hybrid DFT (HSE06) run on Ga vacancy near the interface of a SiO2 layer on a GaN(1-100) substrate, depth 6.2 Å in GaN from interface 2, 4 N nearest neighbours (remark: one site in one model; this method missed its lab check) finished: vertical charge transition level above the GaN VBM (charge 0 → -1) = 2.01 eV, lattice relaxation energy following the vertical 0 → -1 transition = 0.60 eV, vertical charge transition level above the GaN VBM (charge -1 → 0) = 0.93 eV, lattice relaxation energy following the vertical -1 → 0 transition = 0.48 eV, ΔQ = (Σ m_i ΔR_i²)^½ between charge states 0 and -1 = 2.0 amu^½ Å
hybrid DFT (HSE06) run on nitrogen vacancy (V_N) in the vicinity of the Si3N4/GaN(1-100) interface, at a depth of 2.5 Å in amorphous Si3N4 from interface 2, 3-fold coordinated by Si (remark: one site in one model; one charge is only metastable; the glass itself may hold the carrier; this method missed its lab check; includes rebonding) finished: vertical charge transition level above the GaN VBM (charge +2 → +1) = 2.50 eV, lattice relaxation energy following the vertical +2 → +1 transition = 1.74 eV, ΔQ = (Σ m_i ΔR_i²)^½ between charge states +2 and +1 = 4.9 amu^½ Å
hybrid DFT (HSE06) run on O interstitial defect near the Al2SiO5–GaN(0001) interface, d = 1.3 Å into a-Al2SiO5 from interface 2 (GaN N face (000-1) / Al2SiO5), 2×Al + 1×Si in the +2 state, 3×Al in the -2 state (remark: one site in one model; a metastable level; includes a wider rearrangement of the stack; its depth differs with its charge; this method missed its lab check; includes rebonding) finished: vertical charge transition level above the GaN VBM (charge -1 → -2) = 2.95 eV, lattice relaxation energy following the vertical -1 → -2 transition = 2.27 eV, ΔQ = (Σ m_i ΔR_i²)^½ between charge states -1 and -2 = 10.2 amu^½ Å
hybrid DFT (HSE06) run on Ga vacancy near the interface of a HfO2 layer on a GaN(0001) substrate, depth 4.2 Å in GaN, interface 2 = N-polar (000-1) GaN meeting HfO2, 4 N nearest neighbours (remark: one site in one model; a metastable level; the defect moves or rebonds away from this site; this method missed its lab check; includes rebonding) finished: vertical charge transition level above the GaN VBM (charge +2 → +1) = 2.89 eV, lattice relaxation energy following the vertical +2 → +1 transition = 1.41 eV, vertical charge transition level above the GaN VBM (charge +1 → +2) = 0.20 eV, lattice relaxation energy following the vertical +1 → +2 transition = 1.29 eV, ΔQ = (Σ m_i ΔR_i²)^½ between charge states +2 and +1 = 19.1 amu^½ Å